Simulation summary

Task: estimate the r2SCAN+rVV10 result for Hg2Cd2ZnTe5 (space group I-4m2).
Answer: hole mass (in the ab plane) 0.43 m_e and hole mass (along c) 0.68 m_e

Task: estimate the DFT (r2SCAN) result for Ta2Pd8Al (space group Immm).
Answer: calculated band gap 0.0 eV

Task: estimate the DFT (r2SCAN) result for ZrTiCo4 (space group F-43m).
Answer: electrons per atom (filled shells, Zr 4d) 3.3, band centre from the Fermi level (filled shells, Zr 4d) -2.76 eV, electrons per atom (filled shells, Ti 3d) 2.9, band centre from the Fermi level (filled shells, Ti 3d) -2.14 eV, electrons per atom (filled shells, Co 3d) 7.8 and band centre from the Fermi level (filled shells, Co 3d) -2.68 eV

Task: estimate the DFT (r2SCAN) result for LaYPdAu (space group Amm2).
Answer: calculated band gap with spin-orbit coupling 0.00 eV